First-principles data

Q: What does LDA give for Y<sub>2</sub>ScAl<sub>2</sub>InN<sub>6</sub> (C2/m, no. 12) (remark: doubtful: it includes the strain energy of another functional's geometry)?
A: The mixing enthalpy with respect to C2/m Y<sub>2</sub>Sc<sub>3</sub>InN<sub>6</sub> and C2/m Y<sub>2</sub>Al<sub>3</sub>InN<sub>6</sub> is 53.26 meV atom⁻¹.